[Ta(H$_2$PO$_2$)(OH)$_4$(H$_2$O)](aq), octahedral, singlet, ligand bound by 1 O; ligand, in any protonation state: hypophosphite by B3LYP-D4/C-PCM with no outer waters => Ta–O(ligand) bond length 2.087 angstrom, shortest bond distance r(Ta–OH) 1.921 angstrom, d$_{max}$(Ta–OH) 1.952 angstrom, Ta–OH2 bond length 2.292 angstrom